First-principles data

| crystal | symmetry | system | theory | remark | result |
|---|---|---|---|---|---|
| Cs2Ge2Cl3Br3 | Cm, #8 | +1.2% (001) biaxial strain | DFT (LDA) | - | longest distance from Cs to its first shell of neighbours 3.850 Å; strain normal to the (001) plane -0.271 % |
| NbTaNa2O6 | R-3, #148 | - | HSE06@PBE | - | calculated smallest direct gap 4.137 eV |
| MnFePtNi | Cmmm | at 4.5 GPa | DFT (LDA) | - | spin polarisation near the Fermi level -1.47 %; largest spin moment on one atom 2.286 μB |
| InSc3N4 | Cmmm, #65 | uniaxially strained by -2% along [001] | DFT-PBE | - | volume 12 Å³ per atom |
| MnTlF3 | Pm-3m, #221 | uniaxially strained by +0.75% along [001] | TPSS | - | calculated band gap 2.0 eV |
| Hg5Se4Te | I-4m2, #119 | - | MACE-MPA-0 (machine-learned potential) | - | lowest optical phonon at the zone centre (negative if imaginary) 20.53 cm⁻¹ |
| Ag3Ni | P4/mmm, #123 | - | DFT (LDA) | doubtful | density of states within about 0.2 eV of the Fermi level 0.525 states/eV per atom |
| GaIn3O6 | R3, #146 | +1.6% (10-10) biaxial strain | DFT-PBEsol | - | volume 12 Å³ per atom |